Calculated properties

At the TASK level, N_O near the a-HfO2/a-In3GaZn2O8 interface (layer: amorphous HfO2, distance from interface 1: 0.5 Å, bonded atoms: 2 Hf + 1 In + 1 Zn) (remark: one site in one model; one charge is only metastable; includes a wider rearrangement of the stack; not converged with the cell's size; the same calculation in HSE06 missed its lab check) shows a defect level (+3/+2) above E_V of a-In3GaZn2O8 of -0.42 eV.
At the r2SCAN meta-GGA level, O interstitial near the amorphous Al2O3/amorphous In3GaZn2O8 interface (in a-In3GaZn2O8 7.3 Å from interface 2, nearest neighbours 1 In + 1 O + 1 Zn when q = +2, 2 In + 2 Zn when q = -2) (remark: one site in one model; one charge is only metastable; the glass itself may hold the carrier; not converged with the cell's size; the same calculation in HSE06 missed its lab check) shows a defect level (+2/+1) above E_V of a-In3GaZn2O8 of -0.05 eV.